Simulation summary

r²SCAN+rVV10 gives the potassium copper scandium selenide KCuScSe3 in P21/m a colour CIELAB (L*) of 50, a colour CIELAB (a*) of -4, a colour CIELAB (b*) of -10 and a colour CIELAB (C*) of 11.